DFT results

We ran HSE06 on the point defect H_{i} in m-hafnium dioxide (net spin 1 μB at charge 0 and 0 μB at charge -1) (remark: one charge is never the lowest (negative U); the host also self-traps holes; from an extrapolated curve; such barriers missed their lab check, and real ones can be far lower) and found that its classical hole-capture energy barrier from the crossing of the configuration-coordinate curves, initial charge -1 is 0.31 eV.

When the Ge_{Si}–V_{N} center in β-trisilicon tetranitride (P63/m, No. 176) (on the N site with 3 Si neighbours at a mean 1.74 Å, net spin 1 μB at charge -2 and 0 μB at charge -3, in a metastable form at charge -3) is calculated with HSE06 (remark: such barriers missed their lab check, and real ones can be far lower), the classical electron trapping barrier from configuration-coordinate potential energy curves, defect charge -2 before capture is 0.00 eV and the Marcus barrier height for electron trapping at the defect with charge -2 is 0.00 eV.

We ran HISS on the Cl_{C}–V_{C} center in 4H-carborundum (P63mc, No. 186) (on the quasi-cubic site of C and the quasi-cubic site of C, net spin 0 μB at charge +3 and 1 μB at charge +2, in a metastable form at charge +3) (remark: from an extrapolated curve; such barriers missed their lab check, and real ones can be far lower) and found that its classical electron trapping barrier from configuration-coordinate potential energy curves, defect charge +3 before capture is 1.15 eV.

When Mn on Ga's site in wurtzite GaN (P63mc) (net spin 2 μB at charge +2 and 3 μB at charge +1) is calculated with HISS (remark: such barriers missed their lab check, and real ones can be far lower), the classical hole-capture energy barrier from the crossing of the configuration-coordinate curves, initial charge +1 is 0.02 eV and the E_b (Marcus), hole capture, q = +1 is 0.03 eV.

We ran HSE06 on Rh on Si's site in diamond cubic Si (Fd-3m) (net spin 1 μB at charge 0 and 0 μB at charge -1) (remark: from an extrapolated curve; such barriers missed their lab check, and real ones can be far lower) and found that its classical electron trapping barrier from configuration-coordinate potential energy curves, defect charge 0 before capture is 0.01 eV.

We ran DD-r²SCAN on a vacancy of Ga in InGaZnO4 (P2/m) (with its cations ordered, net spin 1 μB at charge 0 and 0 μB at charge -1) (remark: one charge is never the lowest (negative U); the same atoms are lower as another defect; from an extrapolated curve; such barriers missed their lab check, and real ones can be far lower) and found that its classical hole-capture energy barrier from the crossing of the configuration-coordinate curves, initial charge -1 is 0.21 eV.

When interstitial H next to interstitial O in alpha-quartz SiO2 (P3221) (net spin 1 μB at charge 0 and 0 μB at charge -1, in a metastable form at charge -1) is calculated with r²SCAN (remark: from an extrapolated curve; such barriers missed their lab check, and real ones can be far lower), the classical hole-capture energy barrier from the crossing of the configuration-coordinate curves, initial charge -1 is 0.17 eV.